HSE06@PBE gives In1 Na1 Se2 [R-3m, #166] a calculated electronic band gap of 1.8 eV.

SCAN predicts that Se2 Te4 V3 [P3m1, #156] (on the lattice of Mo3Se2Te4) has a calculated electronic band gap of 0.0 eV.

HSE06 predicts that Mn1 Ni5 [Imm2, #44] (on the lattice of MnPd5) has a calculated electronic band gap of 0.0 eV.

r²SCAN gives ordered Ga0.75Al0.25P0.5As0.5 [Fmm2, #42] (+1.5% biaxial strain in the (100) plane) a calculated electronic band gap of 1.4 eV.

HSE06 gives IrNiCuAl2 [P3m1] (at 3 GPa) a calculated electronic band gap of 0.0 eV.

r²SCAN gives CaCoOS [Cmc21] a calculated electronic band gap of 1.2 eV.

When unstrained Ca3 O8 V2 (R3c) is measured, the optical gap is 3.5 eV (fundamental absorption boundary, optical absorption). evGW@r2SCAN gives Ca3 O8 V2 [C2/m, #12] (-2.25% uniaxial strain along [010], other dimensions held) a calculated electronic band gap of 7.0 eV.

HSE06 gives In1 La4 Mg3 Zn4 [Pm, #6] (on the lattice of La4Zn4Al3In) a calculated electronic band gap of 0.0 eV.

mBEEF gives C8H20Cu2I2N4S4 [P-1, #2] a calculated electronic band gap of 2.2 eV.

r²SCAN predicts that Al3 Co1 Cu1 [I4mm, #107] has a calculated electronic band gap of 0.0 eV.

mBEEF predicts that Bi1 O7 Y3 [Cmcm, #63] has a calculated electronic band gap of 1.8 eV.

HSE06+D3(BJ) predicts that C8H8BrNO2 [P21] has a calculated electronic band gap of 3.4 eV.

PBEsol predicts that Cu1 Mn1 O2 [P-1, #2] (+1% biaxial strain in the (001) plane) has a calculated electronic band gap of 0.6 eV.

r²SCAN predicts that K2 Pd1 Te2 [Cmc21, #36] has a calculated electronic band gap of 1.1 eV.

HSE06 gives Mg4 Pb1 S1 Se4 [R3m, #160] (on the lattice of PbCd4SSe4) a calculated electronic band gap of 2.0 eV.

LDA predicts that Al2 C2 Ta1 Ti3 [P3m1, #156] has a calculated electronic band gap of 0.0 eV.

HSE12s gives Ni1 O3 Pb1 [Pm-3m, #221] a calculated electronic band gap of 0.0 eV.

As measured, unstrained O1 Sr1 (Fm-3m) has a band gap of 5.8 eV. DD-r2SCANH gives O1 Sr1 [P63/mmc, #194] (-1% biaxial strain in the (11-20) plane) a calculated electronic band gap of 5.5 eV.

PBEsol+DMFT predicts that Ba1 Ir1 Rh1 Sn2 [I-4m2, #119] (-1.2% biaxial strain in the (100) plane) has a calculated electronic band gap of 0.0 eV.

r2SCAN+SOC gives Zr3Ru3GeSi2 [P-62m] a calculated electronic band gap of 0.0 eV.

HSE06 predicts that AgF2H [R-3m] (+2% biaxial strain in the (0001) plane, other dimensions held) has a calculated electronic band gap of 3.6 eV.

r²SCAN predicts that Co1 Fe3 Ni4 [P4/mmm, #123] (+1.5% shear strain between [100] and [001]) has a calculated electronic band gap of 0.0 eV.

r2SCANh gives CaMgV2O7 [C2] a calculated electronic band gap of 4.5 eV.

B1WC predicts that Al1 O8 Rb1 Se2 [P-3m1, #164] has a calculated electronic band gap of 4.8 eV.